{"compound": "isolated Co adatom on Co(10-10)", "method": "transition-state theory on RPBE", "remark": "the same calculation in r2SCAN+rVV10 missed its lab check on barriers; only a scale, as the barrier is under 3 kT", "k_hop per path along the easiest direction (T = 400 °C) [s⁻¹]": 2.8e+11}